Simulation summary

When the reaction Ru(EtCp)(dmpd)* → Ru(EtCp)* + dmpd* on Ru(0001) precovered with 5.0 H per nm² (1.59 nm² cell, dmpd: 2,4-dimethylpentadienyl) is calculated with optB88-vdW//rev-vdW-DF2 (remark: the same calculation in rev-vdW-DF2 missed its lab check on clean surfaces' barriers; the search may have missed a lower arrangement of the layer; DFT didn't follow the whole path; the clean surface's value is doubtful), the transition-state destabilization relative to the clean surface, both energies referenced to the gas (positive = less stable) is -0.05 eV. When the loss of one H atom from adsorbed BH₃ to the Mo(110) surface, leaving BH₂* and H*, at a (CH₃)₃CN precoverage of 2.9 per nm² (surface cell area 1.75 nm²) is calculated with RPBE//rev-vdW-DF2 (remark: the barrier may be too high, as the path starts above the reactants' lowest state; the clean surface's cell may differ in width), the transition-state destabilization relative to the clean surface, both energies referenced to the gas (positive = less stable) is 0.34 eV. When the reaction Rh(C2H4)2(Cp)* + O* → Rh(cyclo[CCHCHCHCH])(C2H4)2* + OH* on Rh(111) precovered with 10.2 O per nm² (1.57 nm² cell) is calculated with optB88-vdW//rev-vdW-DF2 (remark: the same calculation in rev-vdW-DF2 missed its lab check on clean surfaces' barriers; it binds differently on the clean surface; the clean surface's cell may differ in width), the transition-state destabilization relative to the clean surface, both energies referenced to the gas (positive = less stable) is 0.95 eV. When the reaction Ir(EtCp)(cod)* → Ir(EtCp)* + cod* on Ir(111) precovered with 5.0 O per nm² (1.61 nm² cell, cod: 1,5-cyclooctadiene) is calculated with r²SCAN+rVV10//rev-vdW-DF2 (remark: the same calculation in rev-vdW-DF2 missed its lab check on clean surfaces' barriers; the barrier may be too high, as the path starts above the reactants' lowest state; DFT didn't follow the whole path; the clean surface's value is doubtful), the transition-state destabilization relative to the clean surface, both energies referenced to the gas (positive = less stable) is -0.15 eV. When the reaction Cu(hfac)(vtms)* → Cu(CF3C(O)CC(CF3)O)(vtms)* + H* on Al-terminated θ-CuAl2(001) precovered with 15.9 Al per nm² (1.83 nm² cell, hfac: hexafluoroacetylacetonate, vtms: vinyltrimethylsilane, SiC5H12) is calculated with RPBE//rev-vdW-DF2 (remark: the barrier may be far too high, as the path may not begin at the reactant's lowest pose; the clean surface was searched harder than the layer), the transition-state destabilization relative to the clean surface, both energies referenced to the gas (positive = less stable) is 0.66 eV. We ran rev-vdW-DF2 on the reaction Al(C2H5)3* → Al(C2H5)2* + C2H5* on Al/Ni-terminated NiAl(110) precovered with 6.4 CO per nm² (0.94 nm² cell) (remark: this method missed its lab check on clean surfaces' barriers; the saddle has no imaginary mode on a rigid slab; it binds differently on the clean surface) and found that its transition-state destabilization relative to the clean surface, both energies referenced to the gas (positive = less stable) is 0.48 eV.